Calculated properties

Task: estimate the rev-vdW-DF2 result for solid Al2(C17H32N3)2(OMe)2(Me)2 (C17H32N3 has SMILES CCN(CC)C(=NC1CCCCC1)[N-]C1CCCCC1) (molecular crystal, space group C2/c, 2 formula units per primitive cell).
Answer: Al-N bond length (avg.) 2.005 Å, Al-O bond length (avg.) 1.890 Å, Al-C bond length (avg.) 1.987 Å, shortest intermolecular hydrogen–hydrogen contact distance 2.08 Å, closest approach of carbon and hydrogen atoms in different molecules 2.76 Å and shortest intermolecular carbon–carbon contact distance 3.40 Å